Calculated properties

Within RPBE//r²SCAN+rVV10, the etch step (*O)Si(OH)3 + H2O(g) + H2O(g) → *OH + H2O(g) + Si(OH)4(g) (H2O breaking the last Si-O back bond, with a second H2O as the proton's relay; once the site has reacted with 2 H2O) on a-Si₂N₂O with coverages of 1.7 nm⁻² for NH₂, 3.4 nm⁻² for OH and 3.4 nm⁻² for NH (Si site, reactant r(Si-O) = 1.62, 1.62, 1.63, 1.63 Å, rupture of the 1.62 Å bond, A_cell = 1.18 nm²) (remark: not checked against measurements; its edge-sharing tetrahedra may be unusually reactive; one patch of a glass that a learned potential made; one site of one small amorphous model; the surface is metastable, as it has a lower form) is found to have a relative energy of the separated products (separated reactants = 0) of 0.26 eV, a reaction energy ΔEr (free reactants to adsorbed products, desorption excluded) of -0.29 eV and an energy required to desorb both gaseous products of 0.55 eV. Within RPBE//rev-vdW-DF2, the reaction AlH(CH3)2* → AlH(CH3)* + CH3* on Al/Ni-terminated NiAl(110) precovered with 3.0 Me-amd per nm² (1.64 nm² cell, Me-amd: N,N'-dimethylacetamidinate) (remark: this method puts whole depositions too far uphill) is found to have a ΔEr (each adsorbed species calculated separately) of -0.68 eV. The reaction O-H* + O-Sn(NMe2)3* → (O)2Sn(NMe2)2* + HNMe2 (later ligand exchange; following O-H* + Sn(NMe2)4 → O-Sn(NMe2)3* + HNMe2; the grafted Sn is bonded to one O of the surface) on α-cristobalite SiO2(101) with 4.9 single silanols per nm² (1.63 nm² cell) was studied in r²SCAN+rVV10 (remark: not checked against measurements), where its reaction energy to the separated products equals 0.04 eV, its reaction energy to the separated products, at the best site found equals -0.09 eV, its ΔE_rxn to the adsorbed products, prior to product desorption equals -0.27 eV and its ΔE for desorption of the volatile product equals 0.32 eV. Within r²SCAN+rVV10//rev-vdW-DF2, CH₂C(CH)NCCHN* → CH₂C(C)NCCHN* + H* on Co/Si-terminated CoSi₂(110) (remark: not checked against measurements) is found to have a ΔEr (each adsorbed species calculated separately) of 0.94 eV. dissociation of adsorbed TaCl into adsorbed Ta and Cl on Al-terminated Al₃Ta(110) precovered with 17.2 Al per nm² (lateral cell area: 1.4 nm²) was studied in r²SCAN+rVV10//rev-vdW-DF2 (remark: this method puts whole depositions too far uphill; the surface itself rearranges; an adsorbed state may be short-lived), where its ΔEr (each adsorbed species calculated separately) equals 1.51 eV. Within r²SCAN+rVV10//rev-vdW-DF2, the reaction Al(Me-amd)I* → AlI* + Me-amd* on Al/Cu-terminated η2-CuAl(001) (axes b < c < a) (Me-amd: N,N'-dimethylacetamidinate) (remark: this method puts whole depositions too far uphill) is found to have a ΔEr (each adsorbed species calculated separately) of 0.50 eV. Within RPBE//r²SCAN+rVV10, the reaction O-H* + Hf(NEtMe)4 → O-Hf(NEtMe)3* + HNEtMe (first ligand exchange) on hydroxylated HfO₂(1̄11) of the monoclinic phase, with 2.3 terminal and 2.3 bridging OH groups and 2.3 H₂O per nm² (lateral cell size 1.31 nm²) (remark: not checked against measurements) is found to have an E(separated products) − E(separated reactants) at the best site found of 0.35 eV and an energy of reaction with all products still adsorbed, relative to the isolated reactants of 1.05 eV. Within r²SCAN+rVV10//rev-vdW-DF2, the step in which adsorbed Ti(CH₃)Cl₃ and adsorbed AlCl₂ react to give adsorbed Ti(CH₃)Cl₂ and adsorbed AlCl₃ on Al-terminated Al₃Ti(110) (remark: this method puts whole depositions too far uphill; may include the slab's own magnetism) is found to have a ΔEr (each adsorbed species calculated separately) of 0.06 eV. the reaction [CH3][N]1[SiH]2[N]([CH3])[C]12[CH3]* → [CH3][N]1[Si]2[N]([CH3])[C]12[CH3]* + H* on Ni(111) was studied in RPBE//rev-vdW-DF2 (remark: not checked against measurements), where its ΔEr (each adsorbed species calculated separately) equals -0.31 eV. Within rev-vdW-DF2 on r²SCAN+rVV10 geometries, the reaction Ge-Ge + H2 → Ge-H + H-Ge of one molecule with one Ge-Ge bond in amorphous GeSe (at one 2.5 Å bond picked for a low product, with the attacked Ge bonded to 3 Se and 1 Ge, and the leaving Ge to 4 Ge at angles of 82°, 107° and 112° to the bond) (remark: the same calculation in r2SCAN+rVV10 missed its lab check on reaction energies; a learned potential made the glass) is found to have an E(product) − E(empty glass) − E(free molecule) of 0.40 eV. the elementary step Ti(C₆H₆)₂* → Ti(C₆H₆)* + C₆H₆* on TiN(100) with mixed N/Ti termination was studied in rev-vdW-DF2 (remark: this method puts whole depositions too far uphill), where its ΔEr (each adsorbed species calculated separately) equals 0.20 eV. Within rev-vdW-DF2//r²SCAN+rVV10, the reaction O-H* + MoO2Cl2 → O-MoO2Cl* + HCl (first ligand exchange) on hydroxylated wurtzite ZnO(10-10), with 3.0 terminal OH, 3.0 bridging OH and 3.0 H2O per nm² (1.34 nm² cell) (remark: not checked against measurements) is found to have an E(separated products) − E(separated reactants) at the best site found of -0.56 eV.